Computed values

wurtzite GaN (P63mc), magnesium replacing gallium, charge 0, spin 1/2, about C1 symmetry, nucleus: Ga with 4 N at 1.91 to 1.96 Å, 1.91 Å from the atom with the most spin, mean of 2 alike, the higher in isotropic coupling's size of 2 such; PBEsol on HSE06 geometries (remark: may not be the lowest state of this charge; the cell is far too small for this state; not a gapped ground state in this method; the isotropic part lacks core polarization); isotropic ⁶⁹Ga hyperfine coupling a -16.5 MHz; axial ⁶⁹Ga hyperfine coupling b (A∥ = a + 2b) 0.94 MHz